Computed values

formula & system & method & remark & result \\
\hline
the reaction Ru(acac)3* → Ru(acac)2* + acac* on Ru(0001) precovered with 5.0 CH3 per nm² & 1.59 nm² cell, acac: acetylacetonate & harmonic transition-state theory on RPBE//rev-vdW-DF2 & the barrier may be too high, as the path starts above the reactants' lowest state; a lower path may have been missed; may be too fast, as any rise to the separated fragments isn't counted; the reactant is unbound in this method, so this means little & log10(k1/s⁻¹), forward step, T = 200 °C -5.5; log10(k1/s⁻¹), forward step, T = 300 °C -1.9; log10(k1/s⁻¹), forward step, T = 400 °C 0.6 \\
surface reaction N2O_ads → NO_ads + N_ads on Ir(111) with 7.8 × 10¹⁴ cm⁻² of preadsorbed Cl & surface cell area 1.03 nm² & harmonic transition-state theory on rev-vdW-DF2 & this method missed its lab check on clean surfaces' barriers; the search may have missed a lower arrangement of the layer; an earlier saddle may be higher & log10(k1/s⁻¹), forward step, T = 200 °C 0.4; log10(k1/s⁻¹), forward step, T = 300 °C 2.1; log10(k1/s⁻¹), forward step, T = 400 °C 3.3; base-10 logarithm of the reaction probability per incident gas molecule at 300 °C, if not blocked by the layer -10.8 \\